Computed values

B3LYP-D4/C-PCM gives the saddle point for cleavage of the Zr-O bond of the Zr(OH)3-OZr(OH)3 model cluster of ZrO2 by H2O, in aqueous solution (no further explicit waters, etchant at 1 mol/L, hydrolysis; at this point: Zr-O breaks) a Zr–O distance to the leaving group of 2.902 Å and an imaginary frequency magnitude of 141 cm-1.